Computed values

crystal; symmetry; system; functional; remark; result
gas-phase electron-impact dissociative ionization e + MoBr2(CO)4 → MoBr2(CO)3⁺ + CO + 2e; -; -; r²SCAN-D4//ωB97X-D3(BJ); not checked against measurements; 0 K thermochemical threshold energy 9.44 eV
TiN; Fm-3m; free-standing 2.33 nm thick (100) film, 11 atomic layers, 300 K, current along [011], by projection on atomic spheres; r2SCAN; -; "ballistic conductance projected onto layer 1 from the top (Ti + N), normalized to the total 8.7 %; ballistic conductance projected onto layer 2 from the top (Ti + N), normalized to the total 10.1 %; ballistic conductance projected onto layer 3 from the top (Ti + N), normalized to the total 8.7 %; ballistic conductance projected onto layer 4 from the top (Ti + N), normalized to the total 8.9 %; ballistic conductance projected onto layer 5 from the top (Ti + N), normalized to the total 9.2 %; ballistic conductance projected onto layer 6 from the top (Ti + N), normalized to the total 8.8 %"
the aqueous cleavage of the Si-Si bond of Si(SiH3)(SnH3)(OH)-SiH3 (a cluster model of SiGeSn) by F⁻; -; 3 further explicit waters, etchant at 1 mol/L, associative path; ωB97M-V/C-PCM//B3LYP-D4; this method missed its lab check; G_rel of the product complex (25 °C, reference: infinitely separated reactants) -57.2 kJ mol⁻¹
Al-doped monoclinic HfO2 (P21/c) with Al on 6.25% of cation sites and charge-compensating vacancies on 1.56% of O sites; -; in-plane lattice fixed to the polar phase's (001) plane at -3% biaxial strain, most stable orientation of this phase, one Hf30Al2O63 special quasirandom structure; HSE06 on r²SCAN+rVV10 geometries; not checked against measurements; theoretical band-gap energy (counting any defect levels) 5.46 eV
bare Ru(10-10); -; reaction aniline → NHPh* + H* (by N-H scission), 0.92 nm² cell; r²SCAN+rVV10; "not checked against measurements; its electronic state is in doubt; r2SCAN+rVV10's magnetism here may be an artefact"; ΔEr for forming the adsorbed products from the non-interacting reactants, with the surface annealed -3.80 eV
gas-phase reaction As(OH)3 → As(OH)2 + OH; -; -; PBE0-D3(BJ); -; "As-O bond length to the leaving ligand in the reactant 1.794 Å; total Wiberg-Mayer bond index to the leaving ligand 0.80; relaxed force constant of the dissociating bond 340 N/m; net charge on the dissociating ligand in the undissociated reactant from Bader analysis -0.62 e; electronic dissociation energy with fragments kept at their geometries in the reactant 388 kJ mol⁻¹"
amorphous SiO2 on an amorphous InGaZnO4 substrate; -; "O atom (bonded to 3 Si at 1.76 to 1.81 Å; 4.7 Å from the defect's centre; 5.7 Å into the amorphous SiO2 from the interface) at an O vacancy (charge +2; 3.0 Å into the amorphous SiO2 from the interface) in a stack"; HSE06 ΔSCF; "atoms' shifts narrowly missed their lab check; one small model of the interface; includes a wider rearrangement of the stack; atoms move off their sites; not converged with the cell's size"; O 1s core-level shift relative to the same atom in the defect-free structure 3.07 eV
Al(CH3)2Cl on mono-F-terminated Si(100)-2×1 (one F per dimer atom); -; coverage 0.85 per nm², reacted: split into AlCH3FCl (with F from the surface, on F) and CH3 (on Si), 1 Al-C bond opened; RPBE-D3//r²SCAN+rVV10; "not checked against measurements; counts from the monomer, though the vapour can be largely dimers; other products may be lower"; adsorption energy with surface reaction, referenced to the gas-phase molecule (exothermic negative) -1.75 eV
cleavage of hydrogen from surface-bound CH3CH(CH3)NCHCNCH(CH3)CH3, with CH3CH(CH3)NCHCNC(CH3)CH3 and H both staying adsorbed, on NiSi2(111) terminated by silicon; -; -; optB88-vdW//rev-vdW-DF2; the same calculation in rev-vdW-DF2 missed its lab check; Ea from the adsorbed reactant 0.69 eV
bare C54 TiSi2(001) surface; -; "reaction RuCpEt(CO)2 → C9H9O2Ru* + H* (by C-H scission; RuCpEt(CO)2 = dicarbonyl(cyclopentadienyl)(ethyl)ruthenium), 1.57 nm² surface unit cell, gas-phase pressure of 10 Pa"; transition-state theory on rev-vdW-DF2//r²SCAN+rVV10; "this method missed its lab check on sticking probabilities; the slab has a lower form; with estimated vibrations"; log10 of the reactive sticking coefficient at 250 °C 0.0
interstitial H in amorphous Ga-Zn oxide (Ga:Zn = 1:5); -; charge -1, as a hydroxyl whose O is bonded to Zn at 2.00 Å, Zn at 2.00 Å, Zn at 2.20 Å, with the next O 1.74 Å from H; r2SCAN; "a learned potential made the glass; this method's wavenumbers just missed their lab check"; "O-H stretching vibration wavenumber without anharmonic correction 3125 cm⁻¹; O–H bond distance 0.994 Å; QTAIM charge of H 0.60 e"
isolated neutral Fe–Re atom pair; -; pair potential normalized to the Coulomb repulsion of the bare nuclei, lowest electronic state obtained; scalar-relativistic r²SCAN; not checked against measurements; "screening function at r = 0.3 Å 0.114; screening function at r = 0.35 Å 0.0880; screening function at r = 0.4 Å 0.0679; screening function at r = 0.45 Å 0.0532; screening function at r = 0.5 Å 0.0423; screening function at r = 0.6 Å 0.0273"
gas-phase reaction LaH3 + H2O → LaH2(OH) + H2; -; -; ωB97M(2)//PBE0-D3(BJ); "not checked against measurements; the reactants first form a complex; the barrier from the reactants' complex may be much higher"; single-step enthalpy of the transition state relative to separated reactants at 298 K -96.4 kJ mol⁻¹
amorphous InGaZnO4 (cooled at 3 K/ps); -; "O atom (bonded to 2 Ga and 1 Zn; 3.78 Å from the defect) at an O vacancy (charge +2; the missing O was bonded to 1 In, 1 Ga and 2 Zn; nearest metals Ga at 1.9 Å, In at 2.1 Å, Zn at 2.5 Å, Zn at 2.5 Å and In at 3.7 Å)"; LAK on r²SCAN geometries; "such values missed their lab check; a learned potential made the glass"; ¹⁷O quadrupolar coupling constant C_Q 5.14 MHz
GaAs; #216; recoiling As atom, E_PKA = 10.9 eV, single run, coordination 4 Ga, 144-atom box, 0 K, recoil angle ≈3° to [-1-1-1] and 3° to a PKA-to-neighbor bond vector, impact parameter b = 0.1 Å for Ga 2.5 Å ahead; PBEsol on r²SCAN geometries; not checked against measurements; total formation energy of the relaxed residual defects 4.46 eV
gas-phase dissociative ionization e⁻ + SbEt → Sb⁺ + C2H5 + 2 e⁻; -; -; ωB97M-V//ωB97X-D3(BJ); "not checked against measurements; an atom's spin-orbit lowering may be too small"; 0 K thermochemical threshold energy 10.52 eV